First-principles data

* NaAlS2 (P-3m1): r²SCAN+rVV10 formation energy -1.40 eV/atom
* NiCrF6 (nickel chromium fluoride) (No. 148): r²SCAN+U formation energy -2.53 eV/atom